r2SCAN+rVV10 run on AsRb3 (space group P63/mmc) (remark: may be too low, without LO-TO splitting) finished: highest phonon frequency ω_max = 118 cm⁻¹
DFT (r2SCAN) run on F2O3SeZn2 (space group Pnma) finished: highest phonon frequency ω_max = 848 cm⁻¹, mean phonon frequency = 313 cm⁻¹, Debye temperature from the mean phonon frequency = 601 K, width of the largest phonon bandgap = 112 cm⁻¹, phonon zero-point energy EZP = 58.3 meV/atom, specific heat at constant volume at 298 K = 0.545 J/g·K